{"formula": "SiO2 on (110)-oriented Si", "case": "Si atom (bonded to 1 H at 1.52 Å, 1 O at 1.72 Å and 3 Si at 2.36 to 2.44 Å; bonded to the added H; 0.4 Å into the Si from the interface) at interstitial H (charge -1; 0.1 Å into the Si from the interface) in a stack", "xc": "PBEsol ΔSCF on HSE06 geometries", "remark": "atoms' shifts narrowly missed their lab check; one small model of the interface; the frozen core made Si's shifts 12% too large in test molecules", "Si 2p binding energy shift with respect to the same atom without the defect [eV]": -0.84, "ΔEB^initial(Si 2p) vs. the same atom without the defect [eV]": -0.85, "final-state term of ΔEB(Si 2p) relative to the same atom in the defect-free model [eV]": 0.01}
{"formula": "4H-SiC slab with SiO2-covered polar surfaces", "case": "Si atom (bonded to 1 H at 1.46 Å and 3 O at 1.61 to 1.66 Å; 4.6 Å into the amorphous SiO2 from the interface at the Si face (0001) of 4H-SiC) in a stack", "xc": "HSE06 ΔSCF", "remark": "atoms' shifts narrowly missed their lab check; one small model of the interface; the frozen core made Si's shifts 12% too large in test molecules; includes this model's interface dipole", "Si 2p core-level shift with respect to the mean binding energy in the 4H-SiC interior [eV]": 1.78}
{"formula": "diamond cubic Si", "sg": "Fd-3m", "case": "interstitial F, charge +1, atom: Si with 1 F at 1.75 Å and 3 Si at 2.33 Å, 1.7 Å from the defect", "xc": "HSE06 ΔSCF on r2SCAN geometries", "remark": "such values missed their lab check; one k-point can split like atoms by about 0.3 eV; the frozen core may make Si's shifts 10 to 20% too large", "Si 2p core-level binding energy shift from the defect-free crystal [eV]": 1.66}